DFT results

Calculations on beta-cristobalite silica (space group I-42d, No. 122) (+1.2% equibiaxial strain in (100)) with DFT (LDA) (remark: doubtful) yield a hole effective mass mh* harmonically averaged over directions of 9.033 m_0.
With BLYP+D3, we obtain for InAl4NSb4 (space group I-4, No. 82) (at p = 1 GPa) (remark: doubtful: the gap is so narrow that the bands may be inverted) a hole effective mass mh* harmonically averaged over directions of 0.601 m_0.
With DFT-PBEsol, we obtain for silver bismuth telluride (space group R-3m, No. 166) (initially R-3m) a DOS near EF (about ±0.4 eV) of 0.244 states/eV per atom.
Calculations on Cu2ZnSiO4 (space group C2/m, No. 12) with DFT-PBEsol yield a ΔEf of -1.51 eV per atom.
With DFT-PBEsol, we obtain for PdAu2AgIn2 (space group R3m) a volume of 20.8 Å3/atom.
Calculations on Co3CuIn4 (space group P3m1) with rVV10 yield a DOS near EF (about ±0.2 eV) of 1.002 states/eV per atom, an electron spin polarization in an energy window around EF of -62.60 % and a largest on-site spin moment of 1.774 μB.
With DFT-PBEsol, we obtain for TaCo4Au (space group F-43m, No. 216) a c44 of 111.2 GPa, a largest on-site spin moment of 0.808 μB, a Poisson's ratio (Voigt–Reuss–Hill average) of 0.308, a longitudinal wave velocity of the polycrystalline aggregate of 5.260 km/s, a transverse sound velocity vt of the polycrystalline aggregate of 2.769 km/s and a Debye temperature derived from elastic moduli of 400.9 K.
With hybrid DFT (HSE06), we obtain for AlIn2N2P (space group Imm2, No. 44) a calculated lowest direct bandgap of 0.796 eV.